Relaxed structures from a DFT study of SiH2CH3 adsorbed on Si-terminated Mo3Si(110) precovered with 17.0 O per nm²

They can include metastable forms and reference structures, such as a clean host or a free molecule. Learned potentials proposed many of the starting structures, and made any amorphous part.

A slab (Mo48O23Si24), relaxed in rev-vdW-DF2 with the first 32 atoms held:
95
Lattice="11.9807 0 0 -3.9936 11.2955 0 0 0 22.5" pbc="T T F"
Si 5.99 0 6
Si 9.984 1.412 6
Si 1.997 2.824 6
Si 5.99 4.236 6
Si -1.997 5.648 6
Si 1.997 7.06 6
Si 5.99 8.472 6
Si -1.997 9.884 6
Mo 0.499 0.706 6.865
Mo 3.494 0.706 6.865
Mo -0.499 3.53 6.865
Mo 8.486 3.53 6.865
Mo 4.493 6.354 6.865
Mo 7.488 6.354 6.865
Mo 0.499 9.178 6.865
Mo 3.494 9.178 6.865
Mo 7.987 0.706 7.729
Mo 5.99 2.118 7.729
Mo 3.994 3.53 7.729
Mo 1.997 4.942 7.729
Mo 0 6.354 7.729
Mo -1.997 7.766 7.729
Mo 7.987 9.178 7.729
Mo 5.99 10.589 7.729
Mo 1.498 2.118 8.594
Mo 10.483 2.118 8.594
Mo 6.489 4.942 8.594
Mo 9.485 4.942 8.594
Mo 2.496 7.766 8.594
Mo 5.491 7.766 8.594
Mo -1.498 10.589 8.594
Mo 1.498 10.589 8.594
Si 4.024 1.372 9.437
Si -0.014 4.284 9.422
Si 4.007 5.595 9.439
Si -0.012 8.505 9.449
Si 4.022 9.923 9.446
Si 7.998 11.235 9.376
Si 8.033 2.854 9.474
Si 7.93 7.027 9.488
Mo 2.513 3.546 10.296
Mo 1.483 6.313 10.284
Mo 6.58 0.74 10.358
Mo 9.499 0.663 10.354
Mo 5.472 3.484 10.389
Mo -1.471 6.386 10.381
Mo -2.562 9.113 10.35
Mo 6.492 9.275 10.44
Mo 0.013 2.151 10.922
Mo 3.998 7.7 10.977
Mo 2.003 0.676 11.172
Mo 2.059 9.167 11.203
Mo 10.12 3.63 11.323
Mo 5.898 6.24 11.307
Mo 0.013 10.582 11.313
Mo 8.005 4.913 11.385
Mo 0.704 4.871 12.042
O 10.86 0.737 12.082
Mo 4.349 2.016 12.109
Mo 7.729 2.196 12.076
Mo 3.273 4.96 12.065
Mo 8.271 7.642 12.094
Mo -0.347 7.842 12.108
Mo 4.819 10.907 12.58
Mo 7.223 10.09 12.754
O -2.976 11.026 12.844
Si 6.302 0.235 12.897
Si -2.254 9.531 12.926
O 3.05 10.032 12.935
O 2.608 1.437 13.029
O 1.387 8.413 13.033
O 4.716 0.215 13.143
Si 1.258 2.389 13.139
O 9.517 2.655 13.071
Si 5.702 3.885 13.096
Si -1.663 5.966 13.112
O 6.547 7.075 13.091
O 7.327 3.923 13.192
O -0.991 4.496 13.215
O 4.982 5.333 13.22
O 8.697 5.907 13.177
Si 2.692 7.424 13.218
O -0.675 9.648 13.162
Si 5.11 7.919 13.286
O 1.938 3.82 13.439
O 1.966 5.998 13.408
Si 10.611 1.58 13.608
O 7.413 1.047 13.79
O 8.541 8.793 13.85
O 5.712 9.331 13.823
O 4.916 2.738 13.917
O -0.895 7.116 13.942
O 0.065 2.011 14.241
O 9.932 0.291 14.263
O 3.866 7.618 14.362

A slab (Mo48O23Si24), relaxed in rev-vdW-DF2 with the first 32 atoms held:
95
Lattice="11.9807 0 0 -3.9936 11.2955 0 0 0 22.5" pbc="T T F"
Si 5.99 0 6
Si 9.984 1.412 6
Si 1.997 2.824 6
Si 5.99 4.236 6
Si -1.997 5.648 6
Si 1.997 7.06 6
Si 5.99 8.472 6
Si -1.997 9.884 6
Mo 0.499 0.706 6.865
Mo 3.494 0.706 6.865
Mo -0.499 3.53 6.865
Mo 8.486 3.53 6.865
Mo 4.493 6.354 6.865
Mo 7.488 6.354 6.865
Mo 0.499 9.178 6.865
Mo 3.494 9.178 6.865
Mo 7.987 0.706 7.729
Mo 5.99 2.118 7.729
Mo 3.994 3.53 7.729
Mo 1.997 4.942 7.729
Mo 0 6.354 7.729
Mo -1.997 7.766 7.729
Mo 7.987 9.178 7.729
Mo 5.99 10.589 7.729
Mo 1.498 2.118 8.594
Mo 10.483 2.118 8.594
Mo 6.489 4.942 8.594
Mo 9.485 4.942 8.594
Mo 2.496 7.766 8.594
Mo 5.491 7.766 8.594
Mo -1.498 10.589 8.594
Mo 1.498 10.589 8.594
Si 4.038 1.388 9.428
Si 8.001 2.854 9.445
Si 0.017 4.296 9.445
Si 4 5.597 9.438
Si -0.021 8.514 9.449
Si 4.022 9.934 9.435
Si 7.983 11.252 9.353
Si 7.944 7.059 9.491
Mo 2.504 3.553 10.292
Mo 1.47 6.302 10.331
Mo 9.525 0.652 10.39
Mo 6.619 0.764 10.373
Mo 5.452 3.478 10.392
Mo -1.486 6.377 10.357
Mo -2.594 9.168 10.46
Mo 6.474 9.271 10.454
Mo 0.049 2.165 10.924
Mo 4.01 7.693 10.981
Mo 2.054 0.695 11.101
Mo 10.047 3.554 11.067
Mo 2.122 9.191 11.217
Mo 8.005 4.892 11.313
Mo 5.866 6.195 11.349
Mo 0.102 10.663 11.252
Mo -0.238 7.848 11.987
O 10.951 0.742 12.139
Mo 4.32 1.989 12.119
Mo 7.819 2.247 12.085
Mo 3.224 4.955 12.076
Mo 8.187 7.515 12.079
Mo 0.61 4.885 12.199
O -2.783 10.492 12.29
Mo 4.913 10.976 12.65
Mo 7.292 10.038 12.693
Si 6.369 0.285 12.911
O 3.131 10.088 12.941
O 9.699 2.841 13.027
O 1.443 8.422 13.041
O -0.588 9.702 12.964
O 2.55 1.298 13.057
Si 1.303 2.374 13.139
Si 5.698 3.855 13.087
O 8.867 5.823 13.11
O 6.519 7.037 13.146
O 4.786 0.233 13.16
O 7.318 3.956 13.19
O 4.959 5.301 13.174
Si 2.735 7.417 13.237
Si -2.065 9.045 13.193
Si -1.511 6.03 13.286
Si 5.139 7.987 13.294
O 1.996 3.794 13.453
O 2.009 5.997 13.477
Si 10.652 1.657 13.621
O 7.433 1.142 13.813
O 5.779 9.382 13.848
O 4.893 2.731 13.917
O -0.564 4.923 13.928
O -1.256 7.592 13.9
O 8.433 8.767 13.869
O 9.874 0.441 14.31
O 0.14 1.959 14.254
O 3.909 7.658 14.373

A slab (Mo48O23Si24), relaxed in rev-vdW-DF2 with the first 32 atoms held:
95
Lattice="11.9807 0 0 -3.9936 11.2955 0 0 0 22.5" pbc="T T F"
Si 5.99 0 6
Si 9.984 1.412 6
Si 1.997 2.824 6
Si 5.99 4.236 6
Si -1.997 5.648 6
Si 1.997 7.06 6
Si 5.99 8.472 6
Si -1.997 9.884 6
Mo 0.499 0.706 6.865
Mo 3.494 0.706 6.865
Mo -0.499 3.53 6.865
Mo 8.486 3.53 6.865
Mo 4.493 6.354 6.865
Mo 7.488 6.354 6.865
Mo 0.499 9.178 6.865
Mo 3.494 9.178 6.865
Mo 7.987 0.706 7.729
Mo 5.99 2.118 7.729
Mo 3.994 3.53 7.729
Mo 1.997 4.942 7.729
Mo 0 6.354 7.729
Mo -1.997 7.766 7.729
Mo 7.987 9.178 7.729
Mo 5.99 10.589 7.729
Mo 1.498 2.118 8.594
Mo 10.483 2.118 8.594
Mo 6.489 4.942 8.594
Mo 9.485 4.942 8.594
Mo 2.496 7.766 8.594
Mo 5.491 7.766 8.594
Mo -1.498 10.589 8.594
Mo 1.498 10.589 8.594
Si 4.03 1.377 9.433
Si 7.999 2.853 9.444
Si 0.016 4.297 9.446
Si 3.996 5.603 9.448
Si 4.021 9.925 9.44
Si 8.001 11.232 9.377
Si 7.932 7.027 9.493
Si -0.01 8.497 9.46
Mo 2.51 3.544 10.296
Mo 1.461 6.311 10.331
Mo 9.507 0.646 10.366
Mo 6.599 0.756 10.364
Mo 5.463 3.49 10.383
Mo -1.485 6.361 10.396
Mo -2.56 9.1 10.354
Mo 6.501 9.273 10.45
Mo 0.041 2.161 10.923
Mo 4.011 7.707 10.98
Mo 10.035 3.546 11.062
Mo 2.019 0.676 11.172
Mo 2.081 9.171 11.209
Mo 8.028 4.915 11.347
Mo 5.904 6.236 11.331
Mo 0.035 10.613 11.293
O 10.884 0.751 12.096
Mo 4.356 2.016 12.107
Mo 7.788 2.235 12.074
Mo 3.234 4.961 12.075
Mo 8.29 7.61 12.101
Mo -0.339 7.846 12.094
Mo 0.607 4.835 12.155
Mo 4.872 10.953 12.617
Mo 7.265 10.084 12.737
O -2.928 10.982 12.819
Si 6.344 0.268 12.898
O 3.096 10.067 12.933
O 2.627 1.425 13.035
O 9.653 2.813 13.013
O 1.413 8.426 13.037
Si -2.217 9.477 12.966
O 4.758 0.231 13.143
Si 5.717 3.89 13.075
O 8.852 5.846 13.124
O 6.575 7.057 13.121
O -0.632 9.691 13.096
Si 1.293 2.396 13.157
O 7.339 3.952 13.187
O 4.978 5.334 13.174
Si 2.715 7.432 13.229
Si -1.513 5.919 13.341
Si 5.155 7.953 13.288
O 1.982 6.01 13.436
O 1.986 3.819 13.456
Si 10.636 1.651 13.599
O 7.435 1.103 13.795
O -0.604 4.702 13.827
O 5.766 9.361 13.843
O 4.931 2.749 13.904
O -1.024 7.345 13.94
O 8.539 8.782 13.859
O 0.115 1.971 14.245
O 9.896 0.398 14.271
O 3.906 7.643 14.356

A slab (Mo48O23Si24), relaxed in rev-vdW-DF2 with the first 32 atoms held:
95
Lattice="11.9807 0 0 -3.9936 11.2955 0 0 0 22.5" pbc="T T F"
Si 5.99 0 6
Si 9.984 1.412 6
Si 1.997 2.824 6
Si 5.99 4.236 6
Si -1.997 5.648 6
Si 1.997 7.06 6
Si 5.99 8.472 6
Si -1.997 9.884 6
Mo 0.499 0.706 6.865
Mo 3.494 0.706 6.865
Mo -0.499 3.53 6.865
Mo 8.486 3.53 6.865
Mo 4.493 6.354 6.865
Mo 7.488 6.354 6.865
Mo 0.499 9.178 6.865
Mo 3.494 9.178 6.865
Mo 7.987 0.706 7.729
Mo 5.99 2.118 7.729
Mo 3.994 3.53 7.729
Mo 1.997 4.942 7.729
Mo 0 6.354 7.729
Mo -1.997 7.766 7.729
Mo 7.987 9.178 7.729
Mo 5.99 10.589 7.729
Mo 1.498 2.118 8.594
Mo 10.483 2.118 8.594
Mo 6.489 4.942 8.594
Mo 9.485 4.942 8.594
Mo 2.496 7.766 8.594
Mo 5.491 7.766 8.594
Mo -1.498 10.589 8.594
Mo 1.498 10.589 8.594
Si 4.005 1.374 9.449
Si 7.985 2.839 9.435
Si 0.003 4.271 9.436
Si 3.999 5.603 9.445
Si 4.01 9.92 9.445
Si 8.004 11.23 9.375
Si 7.958 7.025 9.485
Si 0.022 8.513 9.463
Mo 9.469 0.666 10.299
Mo 2.466 3.56 10.32
Mo 1.489 6.319 10.326
Mo 6.543 0.731 10.381
Mo 5.446 3.487 10.386
Mo -1.433 6.396 10.355
Mo -2.527 9.119 10.363
Mo 6.537 9.247 10.407
Mo -0.005 2.073 10.894
Mo 4.032 7.761 11.015
Mo 1.981 0.691 11.202
Mo 10.027 3.52 11.19
Mo 8.004 4.891 11.331
Mo 5.931 6.265 11.275
Mo 2.096 9.241 11.257
Mo 0.034 10.595 11.366
O 10.796 0.634 12.081
Mo 4.28 2.059 12.103
Mo 7.674 2.171 12.097
Mo 3.307 5.01 12.062
Mo 8.366 7.606 12.112
Mo -0.288 7.861 12.078
Mo 0.764 5.239 12.386
Mo 4.854 10.699 12.387
Mo 7.315 10.025 12.704
O -1 4.329 12.887
Si -1.672 5.85 12.896
Si -2.191 9.535 12.94
O -2.942 11.021 12.892
Si 6.311 0.313 13.045
O 2.533 1.521 13.038
O 9.459 2.616 12.992
O 4.691 0.265 13.132
Si 5.68 3.903 13.082
O 7.303 3.952 13.14
O 6.634 7.05 13.07
O 1.437 8.415 13.069
O 3.05 10.136 13.131
Si 1.15 2.455 13.158
O 5.024 5.387 13.176
O 8.738 5.864 13.228
Si 2.818 7.545 13.265
Si 5.206 7.878 13.307
O -0.633 9.595 13.277
O 2.228 6.052 13.516
Si 10.462 1.484 13.596
O 1.791 3.866 13.612
O -0.47 6.595 13.754
O 5.832 9.307 13.765
O 7.09 1.432 13.905
O 4.769 2.848 13.896
O 8.609 8.763 13.855
O 9.601 0.292 14.199
O -0.078 1.945 14.198
O 3.986 7.693 14.426

A slab (CH5Mo48O23Si25), relaxed in rev-vdW-DF2 with the first 32 atoms held:
102
Lattice="11.9807 0 0 -3.9936 11.2955 0 0 0 25" pbc="T T F"
Si 5.99 0 6
Si 9.984 1.412 6
Si 1.997 2.824 6
Si 5.99 4.236 6
Si -1.997 5.648 6
Si 1.997 7.06 6
Si 5.99 8.472 6
Si -1.997 9.884 6
Mo 0.499 0.706 6.865
Mo 3.494 0.706 6.865
Mo -0.499 3.53 6.865
Mo 8.486 3.53 6.865
Mo 4.493 6.354 6.865
Mo 7.488 6.354 6.865
Mo 0.499 9.178 6.865
Mo 3.494 9.178 6.865
Mo 7.987 0.706 7.729
Mo 5.99 2.118 7.729
Mo 3.994 3.53 7.729
Mo 1.997 4.942 7.729
Mo 0 6.354 7.729
Mo -1.997 7.766 7.729
Mo 7.987 9.178 7.729
Mo 5.99 10.589 7.729
Mo 1.498 2.118 8.594
Mo 10.483 2.118 8.594
Mo 6.489 4.942 8.594
Mo 9.485 4.942 8.594
Mo 2.496 7.766 8.594
Mo 5.491 7.766 8.594
Mo -1.498 10.589 8.594
Mo 1.498 10.589 8.594
Si 7.988 11.248 9.336
Si 4.014 1.385 9.42
Si -0.057 4.338 9.448
Si 4.05 5.604 9.417
Si -0.049 8.49 9.43
Si 4.046 9.91 9.415
Si 8.049 2.841 9.538
Si 7.979 7.058 9.476
Mo 6.574 0.74 10.295
Mo 2.521 3.579 10.284
Mo 1.519 6.304 10.259
Mo 9.542 0.629 10.403
Mo 5.472 3.437 10.408
Mo 6.53 9.211 10.375
Mo -1.486 6.479 10.467
Mo -2.565 9.26 10.621
Mo 0.042 2.224 10.922
Mo 3.979 7.717 11.019
Mo 2.046 9.208 11.001
Mo 2.03 0.785 11.098
Mo 0.053 10.569 11.159
Mo 10.091 3.601 11.413
Mo 5.869 6.213 11.388
Mo 7.945 4.821 11.484
Mo 3.325 4.987 11.992
Mo 4.366 10.429 12.031
O 10.989 0.792 12.052
Mo 4.39 1.87 12.084
Mo 7.693 1.932 12.092
Mo 0.666 4.941 12.061
Mo 8.092 7.56 12.06
Mo -0.013 7.723 12.09
O -3.001 10.731 12.104
O -1.179 9.318 12.434
Mo 7.281 10.138 12.725
O 4.71 0.042 12.972
Si -1.839 6.047 12.984
O 2.569 1.452 13.054
Si 1.402 2.614 13.126
Si 5.725 3.74 13.082
O 9.53 2.389 13.193
O 7.353 3.71 13.21
O -1.099 4.612 13.247
O 5.018 5.204 13.186
O 8.534 5.862 13.232
O 6.432 7.133 13.234
Si 2.598 7.673 13.21
Si 5.026 7.969 13.329
O 1.269 6.679 13.354
O 7.336 0.259 13.476
O 2.051 4.095 13.476
O 1.949 9.218 13.475
Si 10.803 1.463 13.648
O 5.417 9.522 13.642
O 8.492 8.766 13.733
O 4.958 2.583 13.911
O -1.265 7.322 13.933
Si 1.909 10.839 14.018
Si -1.847 8.958 14.053
O 0.169 2.255 14.152
O 10.796 0.036 14.367
O 3.796 7.499 14.359
O -1.247 9.823 15.164
Si 1.515 11.044 16.323
H 4.319 0.621 16.487
H 0.472 8.843 16.689
H 6.729 0.467 16.808
H 2.259 8.722 16.832
C 1.377 9.333 17.071
H 1.301 9.411 18.166

A slab (Mo48O23Si24), relaxed in rev-vdW-DF2 with the first 32 atoms held:
95
Lattice="11.9807 0 0 -3.9936 11.2955 0 0 0 25" pbc="T T F"
Si 5.99 0 6
Si 9.984 1.412 6
Si 1.997 2.824 6
Si 5.99 4.236 6
Si -1.997 5.648 6
Si 1.997 7.06 6
Si 5.99 8.472 6
Si -1.997 9.884 6
Mo 0.499 0.706 6.865
Mo 3.494 0.706 6.865
Mo -0.499 3.53 6.865
Mo 8.486 3.53 6.865
Mo 4.493 6.354 6.865
Mo 7.488 6.354 6.865
Mo 0.499 9.178 6.865
Mo 3.494 9.178 6.865
Mo 7.987 0.706 7.729
Mo 5.99 2.118 7.729
Mo 3.994 3.53 7.729
Mo 1.997 4.942 7.729
Mo 0 6.354 7.729
Mo -1.997 7.766 7.729
Mo 7.987 9.178 7.729
Mo 5.99 10.589 7.729
Mo 1.498 2.118 8.594
Mo 10.483 2.118 8.594
Mo 6.489 4.942 8.594
Mo 9.485 4.942 8.594
Mo 2.496 7.766 8.594
Mo 5.491 7.766 8.594
Mo -1.498 10.589 8.594
Mo 1.498 10.589 8.594
Si 7.99 11.251 9.336
Si 4.013 1.385 9.421
Si -0.058 4.338 9.45
Si 4.05 5.605 9.418
Si -0.046 8.484 9.428
Si 4.046 9.912 9.416
Si 8.048 2.839 9.541
Si 7.98 7.058 9.475
Mo 6.573 0.734 10.299
Mo 2.52 3.577 10.283
Mo 1.518 6.303 10.258
Mo 9.543 0.633 10.408
Mo 5.472 3.433 10.408
Mo 6.529 9.221 10.372
Mo -1.489 6.483 10.466
Mo -2.573 9.257 10.618
Mo 0.042 2.225 10.924
Mo 3.98 7.718 11.021
Mo 2.049 9.2 11.003
Mo 2.031 0.782 11.098
Mo 0.047 10.557 11.143
Mo 10.097 3.608 11.412
Mo 5.869 6.21 11.389
Mo 7.949 4.836 11.471
Mo 3.322 4.988 11.99
Mo 4.383 10.408 12.044
O 10.987 0.798 12.053
Mo 4.391 1.86 12.086
Mo 7.695 1.938 12.096
Mo 0.666 4.94 12.06
Mo 8.09 7.557 12.058
Mo 0.005 7.73 12.105
O -3.005 10.731 12.103
O -1.19 9.307 12.414
Mo 7.279 10.142 12.728
O 4.719 0.042 12.959
Si -1.834 6.058 12.986
O 2.57 1.447 13.052
Si 1.404 2.609 13.13
Si 5.727 3.743 13.066
O 9.529 2.397 13.192
O 7.357 3.718 13.196
O -1.098 4.62 13.245
O 5.013 5.202 13.186
O 8.54 5.864 13.229
O 6.431 7.124 13.233
Si 2.595 7.655 13.215
Si 5.024 7.955 13.339
O 7.337 0.262 13.439
O 1.264 6.659 13.354
O 1.912 9.198 13.437
O 2.054 4.09 13.473
Si 10.798 1.468 13.65
O 5.423 9.508 13.646
O 8.484 8.764 13.724
O 4.967 2.576 13.894
O -1.265 7.334 13.937
Si -1.853 8.97 14.05
Si 1.899 10.834 14.054
O 0.167 2.253 14.152
O 10.784 0.037 14.361
O 3.79 7.494 14.364
O -1.265 9.877 15.13
